Calculated properties

Calculations on full-Heusler VRu₂Si (at 7.5 GPa) with r2SCAN (remark: not the ground state) yield a lowest optical phonon at the zone centre (negative if imaginary) of 270.4 cm⁻¹.

Calculations on Hg₃Zn₃Se₂S₂Te₂ in Cm with r2SCAN yield a volume of 26.8 Å³ per atom.

Calculations on Sr₂PdPtSb₂ in Pc with MACE-MPA-0 (machine-learned potential) (remark: without LO-TO splitting) yield a top optical phonon of 171 cm⁻¹.

With PET-MAD-S 1.6 (machine-learned potential), we obtain for CaWF₆ in Fm-3m a shear modulus (Hill average) of 22.87 GPa, a Young's modulus (Hill average) of 61.23 GPa, an elastic constant C11 of 169.5 GPa, an elastic constant C12 of 10.07 GPa, an elastic constant C44 of 6.35 GPa and a Poisson's ratio (Hill average) of 0.339.